r²SCAN, intrinsic part, bands filled at 300 K gives LiSb4Se7 [No. 164] a r2SCAN spin Hall conductivity with spin polarization parallel to the spin current of 5 ħ/e S/cm and a σSH (r2SCAN) of 46 ħ/e S/cm.